DFT results

formula & symmetry & system & observed & method & remark & result \\
\hline
AlLaLi2O4 & No. 121 & under biaxial strain of +0.8% in the (110) plane & - & DFT (r2SCAN) & - & lowest Γ-point phonon frequency excluding acoustic modes (imaginary reported as negative) 172.4 cm-1; one-third of the trace of the high-frequency dielectric tensor 3.531; polarization-averaged long-wavelength refractive index 1.879 \\
Bi3In3Cd3SeS2 & No. 8 & - & - & DFT (PBEsol) & - & lowest Γ-point phonon frequency excluding acoustic modes (imaginary reported as negative) 26.31 cm-1 \\
Bi6Ca4O13 & No. 38 & at p = 15 GPa & - & DFT (r2SCAN) & - & lowest Γ-point phonon frequency excluding acoustic modes (imaginary reported as negative) 58.42 cm-1 \\
ZnMg3S4 & No. 121 & - & - & DFT (r2SCAN) & - & lowest Γ-point phonon frequency excluding acoustic modes (imaginary reported as negative) 115.2 cm-1; one-third of the trace of the high-frequency dielectric tensor 4.116; polarization-averaged long-wavelength refractive index 2.029; refractive index difference ne − no 0.002 \\
Cu2PtNb & No. 123 & - & - & SevenNet-l3i5 (machine-learned potential) & doubtful: it relaxed to a cell whose proportions differ from the given one's by over 8% & lowest Γ-point phonon frequency excluding acoustic modes (imaginary reported as negative) -63.56 cm-1 \\
4H-SiC & - & - & thermal conductivity = 4.9 W/(cm K), or 490 W/(m K) (4H, very high purity, lightly n-type), thermal conductivity = 471 W/(m K) (4H, single crystal, in the basal plane, 300 K, semi-insulating), thermal conductivity = 345 W/(m K) (4H, single crystal, along c, 300 K, semi-insulating) & DFT (r2SCAN) & - & lowest Γ-point phonon frequency excluding acoustic modes (imaginary reported as negative) 200.3 cm-1; average lattice thermal conductivity at 300 K 407.8 W/(m K); phonon thermal conductivity κph in the plane normal to c at 300 K 438.0 W/(m K); lattice thermal conductivity in the c direction at 300 K 347.5 W/(m K); mean κ_lat of the monoisotopic crystal at T = 300 K 460.3 W/(m K) \\
Mn & No. 166 & under biaxial strain of -1% in the (0001) plane & - & PET-OMAD-S (machine-learned potential) & - & lowest Γ-point phonon frequency excluding acoustic modes (imaginary reported as negative) 133.4 cm-1 \\
NiNb2 & No. 140 & - & - & PET-OMat-S (machine-learned potential) & - & lowest Γ-point phonon frequency excluding acoustic modes (imaginary reported as negative) 124.1 cm-1 \\
In3Ga3AlAs7 & R3m & - & - & DFT (PBEsol) & - & lowest Γ-point phonon frequency excluding acoustic modes (imaginary reported as negative) 27.21 cm-1 \\
D022 Ni3Nb & - & uniaxial [001] strain of -1% & - & DFT (PBEsol) & - & lowest Γ-point phonon frequency excluding acoustic modes (imaginary reported as negative) 187.2 cm-1 \\
Ga3InP3As & No. 160 & - & - & PET-OMat-S (machine-learned potential) & - & lowest Γ-point phonon frequency excluding acoustic modes (imaginary reported as negative) 41.82 cm-1 \\
Ba2Rh2Zn & R-3m & -2.4% biaxial strain in the (0001) plane & - & HISS & - & lowest Γ-point phonon frequency excluding acoustic modes (imaginary reported as negative) 25.75 cm-1 \\
InGa4P2As3 & R3m & - & - & MACE-MPA-0 (machine-learned potential) & - & lowest Γ-point phonon frequency excluding acoustic modes (imaginary reported as negative) 39.69 cm-1 \\
Zn2GeSiN4 & I-42m & - & - & DFT (PBEsol) & - & lowest Γ-point phonon frequency excluding acoustic modes (imaginary reported as negative) 180.7 cm-1; one-third of the trace of the high-frequency dielectric tensor 5.657; polarization-averaged long-wavelength refractive index 2.378 \\
ZnCd6S2Se5 & No. 160 & - & - & Stillinger-Weber (force field) & - & lowest Γ-point phonon frequency excluding acoustic modes (imaginary reported as negative) 30.47 cm-1 \\
In2Ba3As4 & No. 12 & - & - & DFT (r2SCAN) & - & lowest Γ-point phonon frequency excluding acoustic modes (imaginary reported as negative) 46.61 cm-1; average lattice thermal conductivity at 300 K 1.378 W/(m K); mean κ_lat of the monoisotopic crystal at T = 300 K 1.380 W/(m K) \\
MnMoV2 & No. 216 & - & - & MACE-MPA-0 (machine-learned potential) & - & lowest Γ-point phonon frequency excluding acoustic modes (imaginary reported as negative) 218.7 cm-1 \\
CdMgNa2As2 & No. 115 & - & - & BEEF-vdW & - & lowest Γ-point phonon frequency excluding acoustic modes (imaginary reported as negative) -119.2 cm-1 \\
Nb4InC2P & P-6m2 & - & - & PET-MAD-S 1.6 (machine-learned potential) & - & lowest Γ-point phonon frequency excluding acoustic modes (imaginary reported as negative) 58.52 cm-1 \\
AuPt5 & No. 123 & under biaxial strain of +2.4% in the (001) plane & - & SevenNet-0 (machine-learned potential) & - & lowest Γ-point phonon frequency excluding acoustic modes (imaginary reported as negative) 42.66 cm-1 \\
Ga2Na2O2SSe & No. 6 & under biaxial strain of +2% in the (001) plane & - & DFT (r2SCAN) & - & lowest Γ-point phonon frequency excluding acoustic modes (imaginary reported as negative) 76.64 cm-1; one-third of the trace of the high-frequency dielectric tensor 3.717; polarization-averaged long-wavelength refractive index 1.928 \\
tetragonal YC2 & No. 139 & - & - & DFT (r2SCAN) & - & lowest Γ-point phonon frequency excluding acoustic modes (imaginary reported as negative) 328.1 cm-1 \\
PbCdF6 & No. 148 & under biaxial strain of +1.5% in the (0001) plane & - & DFT (r2SCAN) & - & lowest Γ-point phonon frequency excluding acoustic modes (imaginary reported as negative) 95.39 cm-1 \\
Rh2HgO4 & No. 227 & - & - & PET-MAD-S 1.6 (machine-learned potential) & - & lowest Γ-point phonon frequency excluding acoustic modes (imaginary reported as negative) 69.16 cm-1; average lattice thermal conductivity at 300 K 5.577 W/(m K); mean κ_lat of the monoisotopic crystal at T = 300 K 5.584 W/(m K) \\